First-principles data

With HSE06, we obtain for the tantalum-nitrogen pair (Ta_Hf–Nᵢ) in baddeleyite-type hafnium dioxide (charge -3, spin 1/2, about C1 symmetry, nucleus: O with 1 Ta at 2.00 Å and 2 Hf at 2.03 Å, 2.0 Å from the atom with the most spin) an a_iso(¹⁷O) of -0.36 MHz, an electron–nuclear dipolar coupling constant T for ¹⁷O (A∥ = A_iso + 2T) of -3.70 MHz, a ¹⁷O nuclear quadrupole coupling e²Qq/h of 2.11 MHz, an asymmetry of the EFG tensor of 0.72, a Voronoi spin population of the atom of 0.035 electrons and a site-projected net spin of p character (PAW sphere) of 0.007 electrons.